{"formula": "AuZn", "sg": "P63/mmc", "observed": "AuZn (Pm-3m): formation enthalpy = -46.1 kJ/mol (298 K)", "xc": "PBE", "formation energy from the elements [eV atom⁻¹]": -0.1}
{"formula": "hexagonal CsNiF3", "sg": "P63/mmc", "xc": "PBE", "formation energy from the elements [eV atom⁻¹]": -2.2}
{"formula": "cesium tantalum tin arsenide (Cs3TaSnAs4)", "sg": "Cmc21", "xc": "r2SCAN", "formation energy from the elements [eV atom⁻¹]": -0.5}
{"formula": "BaN2Si", "sg": "I-42d", "xc": "r2SCAN", "formation energy from the elements [eV atom⁻¹]": -1.3}